Ir4Cu3 (R3, rhombohedral) was studied in HSE12, where its calculated electronic band gap equals 0.00 eV.